Computed values

r2SCAN+D3(BJ) run on orthorhombic Li2S3Si [Cmc21], pressurized to 8 GPa (remark: without LO-TO splitting) finished: highest zone-center phonon frequency = 642 cm-1
r2SCAN meta-GGA run on hexagonal AlZr2 [P-62m] finished: formation energy = -0.27 eV/atom
r2SCAN+D3(BJ) run on monoclinic C2HgN2S2 [C2/m], pressurized to 1 GPa finished: lowest optical phonon at the zone centre (negative if imaginary) = 29.93 cm⁻¹
DFT (PBEsol) run on tetragonal Hf3O8Sn [I-42m] finished: volume = 11.1 Å³/atom
r2SCAN meta-GGA run on orthorhombic Co4Ge4Zr3 [Immm], under biaxial strain of -2.4% in the (001) plane finished: lattice constant a = 3.737 Å, lattice constant b = 6.428 Å, lattice constant c = 13.09 Å, density = 8.450 g/cm³, mean distance to the nearest neighbour = 2.449 Å, shortest distance from Ge to its first shell of neighbours = 2.329 Å
r2SCAN+D3(BJ) run on Te4As3PI4 [P3m1] finished: lattice constant a = 8.034 Å, lattice constant c = 6.739 Å, density = 5.615 g/cm³, mean distance to the nearest neighbour = 2.803 Å, shortest distance from P to its first shell of neighbours = 2.642 Å, longest distance from P to its first shell of neighbours = 2.642 Å
HSE06 hybrid DFT run on tetragonal Ga2InZr [I-4m2] finished: bulk modulus = 100 GPa
MEAM (force field) run on orthorhombic FeMn2Ni [Pmm2] finished: volume = 11.9 Å³/atom